a-SiO2 terminated by OH at an areal density of 4.1 nm⁻², band of the antisymmetric Si-O stretch of O bonded to two Si (one mode per cell) at the reacting site before the step O-H* + O-Si(nPr)Cl2* → (O)2Si(nPr)Cl* + HCl (earlier: Si(nPr)Cl3 binds at O-H and loses Cl as HCl), in-plane cell area of 1.5 nm² | rev-vdW-DF2 (remark: one small patch, and a learned potential made the glass) | mean bond distance of the stretching bonds 1.644 angstrom
bare monoclinic HfO2(-111), band of the symmetric C-H stretch of CH3 bonded to Si (the higher in wavenumber of 2 such; 2 modes per cell) at the reacting site after the step SiMe3Cl → SiMe3* + Cl*, 1.3 nm² cell | rev-vdW-DF2 (remark: the product may have lower forms) | mean bond distance of the stretching bonds 1.103 angstrom
bare Ge(100), with buckled dimers (p(2×2)), band of the symmetric Hf-N stretch of N bonded to two C and Hf (mixed with the rock of CH3 bonded to N; symmetric N-C stretch of CH3 bonded to N; one mode per cell) at the reacting site after the step Hf(NMe2)4 → Hf(NMe2)3* + NMe2*, 1.3 nm² cell | rev-vdW-DF2 (remark: the product may have lower forms) | mean bond distance of the stretching bonds 2.010 angstrom
pristine Ru(0001), band of the C-H stretch of CH3 bonded to N (the lower in wavenumber of 2 such; 2 modes per cell) at the reacting site before the step NMe2* → NMe* + CH3* (earlier: NMe2 is adsorbed alone), in-plane cell area of 1.0 nm² | r²SCAN+rVV10 | mean bond distance of the stretching bonds 1.111 angstrom | bond-parallel Cartesian force constant k∥ between the two bonded atoms 24.4 eV/Å²
β-Si3N4(0001) with NH2 and NH coverages of 6.0 and 6.0 nm⁻², band of the antisymmetric N-H stretch of NH2 bonded to Hf (the lower in wavenumber of 2 such; one mode per cell) at the reacting site after the step N-H* + N-Hf(NH2)3* → (N)2Hf(NH2)2* + NH3 (earlier: HfCl4 binds at N-H and loses Cl as HCl, then NH3 replaces the grafted group's Cl with NH2, releasing HCl (three times)), in-plane cell area of 1.5 nm² | rev-vdW-DF2 (remark: the product may have lower forms) | mean bond distance of the stretching bonds 1.025 angstrom
saturated GaN(10-10) with one Ga–NH2 bond per topmost Ga and one N–H bond per topmost N, band of the N-H stretch of weakly hydrogen-bonded NH bonded to three Ga (one mode per cell) at the reacting site after the step N-H* + SiMe3(NMe2) → N-SiMe3* + HNMe2, in-plane cell area of 1.0 nm² | GGA-PBEsol (remark: another conformer than in r2SCAN+rVV10; the product may have lower forms) | mean bond distance of the stretching bonds 1.036 angstrom
pristine Co(0001), band of the symmetric Co-Cl stretch of Cl bonded to three Co (mixed with the motion of the slab's own bonds; Mo-Cl stretch of Cl bonded to two Co and Mo; one mode per cell) at the reacting site after the step MoCl5 → MoCl4* + Cl*, in-plane cell area of 0.8 nm² | rev-vdW-DF2 (remark: the product may have lower forms) | mean bond distance of the stretching bonds 2.305 angstrom
a-InGaZnO4 terminated by OH at an areal density of 6.9 nm⁻², band of the antisymmetric C-H stretch of CH3 bonded to C (4 modes per cell) at the reacting site before the step O-SiH2(NEt2)* + H2O → O-SiH2(OH)* + HNEt2 (earlier: SiH2(NEt2)2 binds at O-H and loses NEt2 as HNEt2), in-plane cell area of 1.2 nm² | r²SCAN+rVV10 (remark: one small patch, and a learned potential made the glass) | mean bond distance of the stretching bonds 1.093 angstrom | bond-parallel Cartesian force constant k∥ between the two bonded atoms 29.8 eV/Å²
Si(100)-(2×1) surface made up of H–Si–Si–OH dimers with all OH groups on one side of the row, band of the symmetric Mo-O stretch of O bonded to Mo (one mode per cell) at the reacting site before the step O-H* + O-MoO2Cl* → (O)2MoO2* + HCl (earlier: MoO2Cl2 binds at O-H and loses Cl as HCl), in-plane cell area of 1.2 nm² | GGA-PBEsol (remark: another conformer than in r2SCAN+rVV10) | mean bond distance of the stretching bonds 1.691 angstrom
hydroxyl-covered wurtzite-type ZnO(0001) with 5.6 bridged OH groups per nm², band of the O-H stretch of weakly hydrogen-bonded OH bonded to three Zn (one mode per cell) at the reacting site after the step O-H* + MoO2Cl2 → O-MoO2Cl* + HCl, in-plane cell area of 1.1 nm² | GGA-PBEsol (remark: the slab has an unscreened polarization field; the product may have lower forms) | mean bond distance of the stretching bonds 0.974 angstrom
pristine Mo(110), band of the antisymmetric C-H stretch of CH3 bonded to In and Mo (one mode per cell) at the reacting site after the step InMe3 → InMe2* + Me*, in-plane cell area of 1.1 nm² | r²SCAN+rVV10 (remark: the product may have lower forms) | mean bond distance of the stretching bonds 1.093 angstrom | bond-parallel Cartesian force constant k∥ between the two bonded atoms 30.4 eV/Å²
pristine Ta(110), band of the symmetric Ta-C stretch of CH bonded to two C and two Ta (mixed with the skeletal bend at CH bonded to two C and two Ta; the higher in wavenumber of 2 such; one mode per cell) at the reacting site after the step RuCp2 → Ru(C5H5)* + C5H5*, in-plane cell area of 1.2 nm² | rev-vdW-DF2 (remark: the product may have lower forms) | mean bond distance of the stretching bonds 2.376 angstrom
Si0.5Ge0.5(100), with OH on each dimer's Si and H on its Ge, on alternate sides of the row, band of the Si-O stretch of OH bonded to Si (mixed with the bend of OH bonded to Si; motion of the slab's own bonds; the higher in wavenumber of 2 such; 3 modes per cell) at the reacting site before the step O-H* + HfCl4 → O-HfCl3* + HCl, 1.2 nm² cell | rev-vdW-DF2 (remark: one random arrangement of the alloy) | mean bond distance of the stretching bonds 1.677 angstrom
hydroxylated α-Al2O3(0001), with 15.3 bridging OH per nm², band of the antisymmetric Al-O stretch of O bonded to two Al and Hf (mixed with the skeletal bend at Hf bonded to Cl and three O; 3 modes per cell) at the reacting site after the step O-H* + (O)2HfCl2* → (O)3HfCl* + HCl (earlier: HfCl4 binds at O-H and loses Cl as HCl, then the grafted group loses Cl as HCl to another O-H), 1.4 nm² cell | r²SCAN+rVV10 (remark: the product may have lower forms) | mean bond distance of the stretching bonds 1.820 angstrom | bond-parallel Cartesian force constant k∥ between the two bonded atoms 8.8 eV/Å²
hydroxylated h-La2O3(0001) slab carrying 10.0 OH groups per nm², band of the antisymmetric Hf-O stretch of O bonded to Hf and three La (mixed with the antisymmetric La-O stretch of O bonded to Hf and three La; one mode per cell) at the reacting site after the step O-H* + O-HfCl3* → (O)2HfCl2* + HCl (earlier: HfCl4 binds at O-H and loses Cl as HCl), in-plane cell area of 1.2 nm² | rev-vdW-DF2 (remark: one of several forms of this termination; the product may have lower forms) | mean bond distance of the stretching bonds 2.035 angstrom
pristine Ir(111), band of the symmetric N-C stretch of CH3 bonded to N (4 modes per cell) at the reacting site after the step Ti(NMe2)4 → Ti(NMe2)3* + NMe2*, in-plane cell area of 1.0 nm² | GGA-PBEsol (remark: the product may have lower forms) | mean bond distance of the stretching bonds 1.457 angstrom